RPA+rSE@PBEsol//r2SCAN+rVV10 gives adsorption structure of H2S on dehydrated a-SiO2 bearing 1.4 free OH nm⁻² and strained, surface-exposed silicon atoms (0.69 intact molecules per nm²) (remark: the same calculation in CCSD(T)-corrected RPA+rSE missed its lab check; one small patch, and a learned potential made the glass; the surface is metastable, as it has a lower form) an adsorption energy, negative when adsorption is favourable of -0.49 eV.
scalar-relativistic r2SCAN gives an isolated pair of neutral Fe and Ga atoms (lowest electronic state found, classical scattering by the repulsive part of the potential, by centre-of-mass energy) (remark: not checked against measurements) a diffusion cross section at 100 eV of 3.53 Å², a diffusion cross section at 300 eV of 2.18 Å², a diffusion cross section at 1000 eV of 1.13 Å² and a diffusion cross section at 3000 eV of 0.584 Å².
PBEsol gives a single Au adatom on Ag(111) (remark: the same calculation in r2SCAN+rVV10 missed its lab check on metal adatoms) an Ead, free-atom reference (negative for exothermic adsorption) of -2.984 eV.
HSE06 gives an O vacancy near the interface of SiO2 on Si3N4 (1.4 Å into the amorphous SiO2 from interface 2, at a site bonded to 2 Si) (remark: one site in one model; a metastable level; the defect moves or rebonds away from this site; this method missed its lab check) a Fermi level above the amorphous Si3N4 VBM at which charge states +1 and 0 have equal formation energy of 0.10 eV, a (+1/0) charge transition level below the CBM of amorphous Si3N4 of 4.35 eV, a Fermi level above the amorphous SiO2 VBM at which charge states +1 and 0 have equal formation energy of 2.43 eV and a (+1/0) charge transition level below the CBM of amorphous SiO2 of 5.04 eV.
RPBE//r2SCAN+rVV10 predicts that the reaction SiH2Cl2(g) → SiHCl2* + H* (dissociative adsorption) at facing atoms of two dimer rows (bare Si and bare Si) on clean Si(001)-2×1 (2.36 nm² cell) (remark: r2SCAN+rVV10 missed its lab check on barriers; a state with two lone dangling bonds may have a lower, spin-polarized form) has an Ea from the adsorbed state of 0.18 eV, a transition-state energy relative to the separated reactants of 0.60 eV, a backward reaction barrier of 1.85 eV and a maximum uphill energy along the reaction pathway, from any state to any later one of 0.60 eV.
ωB97M-V//ωB97X-D3(BJ) predicts that the gas-phase reaction Hf(CH3)2Cp2 + cyclo[OSiH2OSiH2] → Hf(OSiH2OSiH2CH3)(CH3)Cp2 (second reactant: a molecular model of a siloxane ring of two Si; surface modeled: silica) (remark: not checked against measurements) has a reaction enthalpy ΔHr (298 K) of -216.9 kJ mol⁻¹, a Gibbs free energy of the products relative to the reactants at 100 °C and 1 bar of -156.7 kJ mol⁻¹, a Gibbs free energy of the products relative to the reactants at 200 °C and 1 bar of -138.9 kJ mol⁻¹, a Gibbs free energy of the products relative to the reactants at 300 °C and 1 bar of -121.0 kJ mol⁻¹ and a Gibbs free energy of the products relative to the reactants at 400 °C and 1 bar of -102.9 kJ mol⁻¹.
scalar-relativistic CCSD(T) predicts that a free pair of neutral hydrogen and scandium atoms (ΔE = E_pair − ΣE_atom, lowest electronic state identified) (remark: not checked against measurements) has a pair interaction energy at an interatomic distance of 0.25 Å of 362.7 eV, a pair interaction energy at an interatomic distance of 0.3 Å of 252.5 eV, a pair interaction energy at an interatomic distance of 0.35 Å of 179.2 eV, a pair interaction energy at an interatomic distance of 0.4 Å of 129.0 eV, a pair interaction energy at an interatomic distance of 0.45 Å of 94.05 eV and a pair interaction energy at an interatomic distance of 0.5 Å of 69.51 eV.
RPBE ΔSCF on r2SCAN+rVV10 geometries predicts that a Mo atom (bonded to 2 O and 2 Cl, and to N of the surface) of intact adsorbed MoO2Cl2 on uncovered, distorted (100) face of TaN in its cubic phase (surface coverage 0.65 nm⁻²) (remark: not checked against measurements; the thin slab distorts; the surface is metastable, as it has a lower form; the slab is probably too thin, so it may be 0.4 eV off; less sure for a transition metal in a compound) has a Mo 3d5/2 core-level shift relative to Mo bonded to 2 O and 2 Cl in gas-phase MoO2Cl2 after adding the work function of the adsorbate-free surface of -7.38 eV.